hexagonal Mn₅Si₃ (P6₃/mcm, hexagonal), element: N
functional: the filling of voids (a learned potential's choice of filling)
inserted N per f.u.: 1